{"compound": "Fe2PtNi5", "space_group": "Pmm2", "system": "+2% uniaxial strain along [001]", "method": "PET-OMat-S (machine-learned potential)", "volume per atom [Å^3/atom]": 11.8}